DFT results

[HSE06 on r²SCAN geometries] In-Ga-Zn oxide (amorphous, 5:1:3 metal atomic ratio), O atom (bonded to 3 In and 1 Zn; 2.75 Å from the defect) (the lower in coupling of 2 such) at an O vacancy with one H 2.5 Å away (charge -1; as H on metal; the missing O was bonded to 2 In, 1 Ga and 1 Zn; the metals nearest to the vacant site are In at 1.8 Å, In at 1.9 Å, In at 2.7 Å, In at 3.3 Å and Ga at 3.6 Å) (remark: such values missed their lab check; a learned potential made the glass; it may ionize in a larger cell; metals trap two of the electrons, and in HSE06 such forms are almost never as stable as charge +1): ¹⁷O quadrupole coupling constant (C_Q) = 0.86 MHz
[r²SCAN with semicore states] In-Ga-Zn oxide (amorphous, 2:3:1 metal atomic ratio), O atom (bonded to 1 In and 2 Ga at 1.85 to 2.16 Å), quenched structure 7, no defects (remark: such values missed their lab check; a learned potential made the glass): ¹⁷O quadrupole coupling constant (C_Q) = 5.43 MHz
[r²SCAN+rVV10//rev-vdW-DF2] reaction TaH3Cp2(g) + 2 SiH3N(CH3)2(g) → TaSi2(s) + 2 CpH(g) + 2 CH3NCH2(g) + 9/2 H2(g) (remark: this method missed its lab check, putting depositions too far uphill): ZPE-uncorrected reaction energy (electronic energies only) = 2.85 eV, Gibbs reaction energy at 200 °C, all gases at 1 bar each = -0.98 eV, Gibbs reaction energy at 300 °C, all gases at 1 bar each = -1.69 eV, Gibbs reaction energy at 400 °C, all gases at 1 bar each = -2.41 eV
[RPBE on r²SCAN geometries] Ru₂Al₃ (I4/mmm, #139), solute Si atoms, chemical-potential range limited by precipitation of the pure elements or by vacancies forming spontaneously, without other compounds as competing phases (remark: the same calculation in r2SCAN missed its lab check; may not be converged with the cell's size; this route is in doubt): activation energy for Ru-vacancy-mediated diffusion at equilibrium under Ru-rich conditions, referenced to the most stable site = 7.55 eV, activation energy for Ru-vacancy-mediated diffusion at equilibrium under Al-rich conditions, referenced to the most stable site = 3.06 eV